VRuIr6 (P4/mmm) / DFT (LDA) / density of states within about 0.4 eV of the Fermi level 0.939 states/eV per atom
LaNiO3 (R-3c) / r2SCAN-L / density of states within about 0.4 eV of the Fermi level 0.302 states/eV per atom
triclinic Nb5Ni4P4 (P-1), gold dopant on a nickel site, 1 in 8 / SCAN+rVV10 / density of states within about 0.4 eV of the Fermi level 0.425 states/eV per atom
monoclinic Fe2Pd3Pt4(001) slab (C2/m), 15.4 Å film / DFT-r2SCAN / net magnetic moment 0.97 μB per atom
Zr2TiSiO8 (Cmm2), neutral Zr vacancy (site 2 of 2), 48-atom cell / optB88-vdW / calculated widest gap near the Fermi level 1.867 eV / calculated gap between filled and empty levels 0.054 eV
tetragonal Ag2Nb3 (I4/mmm) / r2SCAN+D3(BJ) / volume 17.3 Å³ per atom
monoclinic AgCaCu3Ni (Cm) / DFT-PBEsol / density of states within about 0.4 eV of the Fermi level 0.365 states/eV per atom / shear modulus (Hill average) 51.66 GPa / Young's modulus (Hill average) 134.6 GPa / energy of mixing from CaAgCu4 and CaAgNi4 in the F-43m structure -16.44 meV/atom / Poisson's ratio (Hill average) 0.303 / longitudinal speed of sound in a polycrystal 4.872 km/s
hexagonal B2BaPt8Sr (P6/mmm), carbon dopant on a boron site, 1 in 6 / DFT-PBEsol / substitution energy 2.30 eV
AgCNS (Pnnm), Se substituting for S, 25% Se / DFT-HSE06 / lattice constant a 7.288 Å / lattice constant b 11.53 Å / lattice constant c 4.321 Å / mean distance from the doped site to its nearest neighbour 1.814 Å / change in volume per atom 2.769 %
trigonal AuInSb2(11-20) slab (P3m1), 4.3 Å film / DFT-r2SCAN / density of states within about 0.2 eV of the Fermi level 0.725 states/eV per atom
Cd3ZnS4 (Cm) / DFT-PBEsol / hole mass (harmonic mean over directions) 0.306 m_e
monoclinic C3Ti2V2(010) slab (C2/m), 7.5 Å film / DFT-PBEsol / density of states within about 0.2 eV of the Fermi level 0.557 states/eV per atom